First-principles data

ZnGaSe2 (space group P-3m1)
functional: r²SCAN+rVV10
enthalpy of formation: -0.60 eV/atom